Calculated properties

At the PBE level, Co2Pt4Ge3 in Amm2 (under biaxial strain of +1% in the (001) plane) shows a longest distance from Ge to its first shell of neighbours of 2.827 Å and a strain normal to the (001) plane of -1.405 %.